Calculated properties

We ran GGA-PBEsol on Zn_Ga in GaPd2La (R-3m, no. 166) (1 out of 8) and found that its energy of substitution is 0.43 eV.
When a substitutional vanadium impurity at the titanium site in Zn3NbTi2 (P4/mmm, no. 123) (1 out of 8) is calculated with r2SCAN+D3(BJ) (remark: doubtful: it includes the strain energy of another functional's geometry), the energy of substitution is -0.19 eV.
We ran HSE on a (0 1 0) slab of GaIn2P2Sb (Imm2, no. 44) (12.5 Å thick) and found that its valence band maximum below the vacuum level is 4.95 eV.
When TiBaF5 (C2/c, no. 15) is calculated with PBEsol+U, the calculated largest energy gap near the Fermi level is 3.375 eV and the calculated HOMO-LUMO energy gap ΔE_HL is 2.241 eV.
When Zn_In in 3R-InCuO2 (1 out of 7) is calculated with LDA+U, the calculated largest energy gap near the Fermi level is 0.644 eV and the calculated HOMO-LUMO energy gap ΔE_HL is 0.000 eV.
We ran r²SCAN on a (1 0 0) slab of GaAg2Ca (Pnma, no. 62) (11.6 Å thick) and found that its electron work function is 2.77 eV.
When Co2Mn3 (C2/c, no. 15) is calculated with PET-OMat-S (machine-learned potential) (remark: without LO-TO splitting), the highest Γ-point phonon frequency is 293 cm-1.
We ran HSE on Sc4Au2AgGa (R-3m) (remark: doubtful: it includes the strain energy of another functional's geometry) and found that its formation energy is -0.68 eV atom⁻¹.
When In2Ni2Mg3 (R-3m, no. 166) is calculated with HSE, the near-Fermi-level density of states (DOS, window half-width ≈ 0.4 eV) is 0.269 states/eV per atom.
We ran WC on the (100) surface of GaAl2P2Sb (I-4m2) (10.0 Å film) and found that its calculated smallest direct gap is 0.871 eV.
When Al2CuO4 spinel is calculated with r2SCAN+D3(BJ), the near-Fermi-level density of states (DOS, window half-width ≈ 0.4 eV) is 0.425 states/eV per atom, the degree of spin polarisation around E_F is -96.54 % and the max. atomic spin moment m_s is 0.666 μ_B.
We ran HSE on a (11-20)-cut slab of Ge4C (approximately 7 Å thick, {110} in cubic notation, with tin replacing the outermost germanium) and found that its calculated VBM–CBM gap is 0.00 eV.
When Sc2Pd5PtSi (Cm) is calculated with SevenNet-l3i5 (machine-learned potential), the incompressibility is 134 GPa.
We ran r²SCAN on Li_Au (site 1 of 4) in Sn6InCuAu4 (R3, no. 146) (1 out of 8) and found that its lattice parameter along the a axis is 7.639 angstrom, its c lattice constant is 16.37 angstrom, its average of the 8 shortest interatomic distances from the doping site is 2.815 angstrom and its change in average atomic volume is -1.091 %.
We ran vdW-DF3-opt1 on V_Mo⁰ (next to 6 Al and 6 Pt) in Al4Pt4Mo2Nb (Cm, no. 8) (33 atoms/cell) (remark: doubtful: the average over energy may be far from the value at the Fermi level itself, and can even change the other way) and found that its near-Fermi-level density of states (DOS, window half-width ≈ 0.4 eV) is 0.567 states/eV per atom.
We ran GGA-PBEsol on RhFe7 (Im-3m, no. 229) and found that its near-Fermi-level density of states (DOS, window half-width ≈ 0.4 eV) is 0.873 states/eV per atom, its degree of spin polarisation around E_F is 18.40 % and its max. atomic spin moment m_s is 2.535 μ_B.
We ran SevenNet-l3i5 (machine-learned potential) on Br substituting for Cl in NaO2Cl (C2/c) (1 in 6) and found that its energy of substitution is 0.15 eV.
When a (1 0 0) slab of PdEuGe3 (I4mm, no. 107) (6.6 Å thick) is calculated with HSE, the total magnetic moment per atom is 1.43 μ_B/atom.
When V_Sn⁰ (site 1 of 4) in Sn9La2Mg (P4/mmm, no. 123) (24-atom cell, chemical potentials of the pure elements) is calculated with HSE (remark: doubtful: it includes the strain energy of another functional's geometry), the E_form is 0.41 eV.
When In substituting for Al (site 1 of 2) in PuAl3 (R-3m) (3.7% In) is calculated with GGA-PBEsol (remark: not the ground state), the near-Fermi-level density of states (DOS, window half-width ≈ 0.4 eV) is 1.679 states/eV per atom, the degree of spin polarisation around E_F is 72.71 %, the cell spin magnetic moment is 48.92 μ_B and the max. atomic spin moment m_s is 4.835 μ_B.
We ran r²SCAN on Pd8Ti (I4/mmm, no. 139) and found that its atomic volume is 14.9 Å³ per atom.
We ran GGA-PBEsol on Co substituting for Ni in GdNiSb (F-43m) (1 in 8) (remark: doubtful) and found that its cell spin magnetic moment is 56.78 μ_B and its max. atomic spin moment m_s is 6.819 μ_B.
When Sn2Ni3Sc2 (Cm, no. 8) is calculated with GGA-PBEsol, the calculated VBM–CBM gap is 0.00 eV.
We ran rVV10 on an atomically thin sheet of HBiSe2O6 (Cmc21, no. 36) (layer count 3) (remark: doubtful) and found that its CBM depth below vacuum is 2.98 eV.
We ran MS0 on Mo substituting for Ti in Ti3AuH3 (Pm-3n) (1 in 12) and found that its near-Fermi-level density of states (DOS, window half-width ≈ 0.4 eV) is 0.464 states/eV per atom.
When Cu5Si10Ge2P13 (Cm, no. 8) (near configuration) is calculated with GGA-PBEsol, the calculated largest energy gap near the Fermi level is 0.221 eV and the calculated HOMO-LUMO energy gap ΔE_HL is 0.221 eV.
We ran LDA on a (0 0 1) slab of NiIr2O6 (P42/mnm, no. 136) (13.9 Å thick) (remark: doubtful: it includes the strain energy of another functional's geometry) and found that its specific surface energy is 3.68 J/m².
We ran MACE-MPA-0 (machine-learned potential) on TaRhCu4 (F-43m) and found that its incompressibility is 200 GPa.
When ordered Sn0.6Si0.3Ge0.1 (R3m, no. 160) is calculated with GGA-PBEsol, the atomic volume is 28.8 Å³ per atom.
When Nb2MoZn (P4/mmm) is calculated with LDA (VWN), the near-Fermi-level density of states (DOS, window half-width ≈ 0.4 eV) is 0.600 states/eV per atom.
When Ge substituting for P in ZnSnPSb (Cc) (1 in 8) is calculated with r²SCAN, the lattice parameter along the a axis is 8.496 angstrom, the b-axis length is 8.431 angstrom, the c lattice constant is 7.334 angstrom, the average of the 4 shortest interatomic distances from the doping site is 2.540 angstrom and the change in average atomic volume is 0.618 %.
We ran r²SCAN on a (100)-cut slab of La3B2N4 (~7 Å thick) and found that its near-Fermi-level density of states (DOS, window half-width ≈ 0.2 eV) is 0.333 states/eV per atom.